Computed values

When ZnN2F2 (C2/m) (external pressure of 1 GPa) is calculated with LDA, the computed VBM–CBM gap is 4.9 eV.

When KLaGeF6 (P3) is calculated with r2SCAN, the average volume per atom is 16 A^3/atom.

When GaAlBAs3 (P3m1) ((0001) biaxial strain, ε∥ = +3%, ε⊥ = 0) is calculated with SOGGA11, the energy relative to the unstrained structure is 20.01 meV per atom and the mean in-plane stress (negative in compression) is 5.124 GPa.

We ran WC on CaZnGeSe4 (I-4) and found that its computed lowest direct bandgap is 1.858 eV.

We ran HSE06 on LiGaS2 (P-4m2) and found that its computed lowest direct bandgap is 3.428 eV. Experimentally, LiGaS2 (Pna21) has a band gap of 4.15 eV.

We ran HISS on Cd4HgS5 (I-4m2) and found that its computed lowest direct bandgap is 2.130 eV.

We ran r2SCAN+rVV10 on WMoIrCu (Pmmm) and found that its E_f is 0.1 eV/atom.

We ran r2SCAN on Pt2SeS (Fmmm) and found that its mass density is 10.33 g/cm3, its mean nearest-neighbour (NN) spacing is 2.365 Å, its lattice parameter a is 7.161 Å, its lattice parameter b is 7.165 Å, its unit-cell parameter c is 12.57 Å and its mean bond length at the S site for 4-fold coordination is 2.355 Å.

When CsKAg2O4 (C2) ((001) biaxial strain, ε∥ = -3%, ε⊥ = 0) is calculated with SevenNet-l3i5 (machine-learned potential), the energy relative to the unstrained structure is 7.234 meV per atom and the mean in-plane stress (negative in compression) is -1.757 GPa.

We ran vdW-DF-cx on Na2LiSb (F-43m) and found that its direction-averaged hole mass mh (harmonic mean) is 0.233 m_0.

We ran PBEsol on OsAlO4 (P21/c) and found that its average volume per atom is 10 A^3/atom.

When TaAu (Cmme) is calculated with HSE06, the bulk modulus B0 is 183 GPa.